Simulation summary

When Mg5SSe4 (space group I4/mmm) (under biaxial strain of -1.5% in the (001) plane) is calculated with CAM-B3LYP (remark: doubtful: the k-mesh, or the interpolation on it, may be too coarse), the calculated minimum vertical band gap is 6.650 eV. When InHCl2 (space group R-3m) is calculated with AFQMC, the cohesive energy per atom is 2.595 eV per atom. When MnIrCu2 (space group I4/mmm) is calculated with GGA-PBEsol, the V/N is 12.4 Å³ per atom. When HfMnAuRh (space group F-43m) (lattice parameters set to HfMnRuRh values) is calculated with OFR2, the magnetization M is 1.09 μB/atom.